DFT results

formula; space group; system; functional; remark; result
Ca2RhPt3; R-3m, No. 166; V_Ca^0 defect, 24-atom cell; r²SCAN; -; density of states within about 0.4 eV of the Fermi level 0.460 states/eV per atom
YScCTe; P6_3mc, No. 186; -; GAM; -; density of states within about 0.2 eV of the Fermi level 0.279 states/eV per atom
La3Pd; -; thin (100)-oriented layer, about 7 Å thick, with Sm for the outermost La; PBEsol; -; "mean distance to the nearest neighbour 2.883 Å; height between the outermost atoms 6.723 Å; distance from a replaced site to the nearest atom of the rest of the film 2.873 Å"
(100) Au4InSnSb2 surface; I4/mmm, No. 139; 8.5 Å film; PBEsol; -; computed band gap 0.00 eV
Pb5Se4Te; I4/mmm; (001) surface, 15.4 Å film; HSE06; -; computed band gap 0.80 eV
In2Pd4SnSbBi2; Cm, No. 8; -; r²SCAN; -; "density 9.623 g/cm³; mean distance to the nearest neighbour 2.736 Å; lattice constant a 13.59 Å; lattice constant b 4.381 Å; lattice constant c 9.900 Å; β of the conventional cell 129.7 °"
InGa7P2As6; Cm, No. 8; Sb_As defect (site 3 of 6), 1 in 12; OFR2; -; "computed widest gap near the Fermi level 0.424 eV; computed gap between filled and empty levels 0.424 eV"
Fr2ScInCl6; Fm-3m, No. 225; -; MS0; -; mean electron effective mass 1.59 electron masses
Cu8In3Sn; Cm; neutral In vacancy (next to 12 Cu and 4 In), 36-atom cell, from the pure elements; MACE-MPA-0 (machine-learned potential); -; formation energy 0.48 eV
SrBiSe2F; P4/nmm; sheet, 2 layers; r2SCAN+D4; -; electron affinity 4.70 eV
(110) Mn4FePtNi4 surface; P4mm, No. 99; 6.1 Å film; HSE06; doubtful: it includes the strain energy of another functional's geometry; surface energy 1.79 J/m²
YRh2Sn; P4/mmm; Sb substituting for Sn, 1 in 8; MACE-MPA-0 (machine-learned potential); -; substitution energy 0.18 eV
WCo2Al; P4/mmm; (110) surface, 7.6 Å film; HSE06; -; work function 4.77 eV
(100) FeRhNi2 surface; I4/mmm, No. 139; 5.3 Å film; r²SCAN; -; net magnetic moment 1.48 μB per atom
Sb3AsS6; -; 2D sheet; PBEsol; doubtful; electron affinity 4.50 eV
(110) Ga2PSb surface; I-42d, No. 122; 16.3 Å film; r²SCAN; -; ionization potential 5.09 eV
chalcopyrite silver gallium selenide; -; Cd_Ag defect, 1 in 10; mBEEF; doubtful: it includes the strain energy of another functional's geometry; substitution energy 0.39 eV
Li2TiN2; P-3m1, No. 164; -; LDA; -; computed smallest direct gap 1.428 eV
(11-20) ScInS2 surface; R-3m, No. 166; 5.5 Å film; HSE06; -; surface energy 0.72 J/m²
TiS3 (titanium trisulfide); P2_1/m, No. 11; Hf_Ti defect, 1 in 8; r2SCAN+D3(BJ); -; "lattice constant a 4.992 Å; lattice constant b 3.423 Å; lattice constant c 8.795 Å; mean distance from the doped site to its 8 nearest neighbours 2.590 Å; change in volume per atom 1.425 %"
(100) Ti5ZnGa2 surface; I4/mmm, No. 139; 6.0 Å film; HISS; -; computed band gap 0.00 eV
Fe4Ir7Ni; P-3m1, No. 164; Zn_Fe defect (site 2 of 2), 25% Zn; r²SCAN; -; "density of states within about 0.4 eV of the Fermi level 0.873 states/eV per atom; spin polarisation near the Fermi level -14.20 %; net spin moment of the cell 11.05 μB; largest spin moment on one atom 3.137 μB"
VPt4S3Se7; Cm, No. 8; 2D sheet, 1 layer; r²SCAN; -; largest spin moment on one atom 1.341 μB
(010) SrAgBi surface; Pnma, No. 62; 9.9 Å film; HSE06; doubtful: it includes the strain energy of another functional's geometry; surface energy 0.59 J/m²
LaYSb; P4/nmm, No. 129; -; r²SCAN; -; bulk modulus 60 GPa
Ag2HgSiS4; Pmn2_1, No. 31; Sb_Hg defect, 1 in 4; TASK; -; "net spin moment of the cell 1 μB; largest spin moment on one atom 0.345 μB"
IrRh3; I4/mmm, No. 139; -; vdW-DF-cx; -; density of states within about 0.4 eV of the Fermi level 1.229 states/eV per atom
(11-20) RbMnVBr6 surface; P312, No. 149; 6.7 Å film; HSE06; -; largest spin moment on one atom 4.529 μB
HfFe5B2; Immm, No. 71; -; LDA; doubtful: it includes the strain energy of another functional's geometry; formation energy -0.37 eV per atom
HfVS4; P-3m1, No. 164; Bi_Hf defect, 1 in 6; HSE06+D3(BJ); doubtful: it includes the strain energy of another functional's geometry; substitution energy 6.15 eV
GaO; Immm; (010) surface, 6.0 Å film; PBEsol+D3; doubtful: it includes the strain energy of another functional's geometry; surface energy 0.87 J/m²
(100) Mg3MnO4 surface; I4/mmm, No. 139; 10.6 Å film; BEEF-vdW; not the ground state; net magnetic moment 0.62 μB per atom